r2SCAN with semicore states gives an In atom (bonded to 5 O at 2.07 to 2.20 Å) in amorphous oxide of In and Zn in the atomic ratio 5:1 (defect-free quenched configuration #6) (remark: such values missed their lab check, which had only other elements; a learned potential made the glass) a ¹¹⁵In NMR quadrupolar coupling parameter C_Q of -149 MHz.